Computed values

Crystal, Space group, Theory, Voigt–Reuss–Hill shear modulus [GPa], Isotropic Young's modulus in the Voigt–Reuss–Hill (VRH) scheme [GPa], c11 [GPa], c12 [GPa], c13 [GPa]
delafossite copper indium oxide, R-3m, LDA, 38.80, 107.1, 194.3, 87.02, 123.0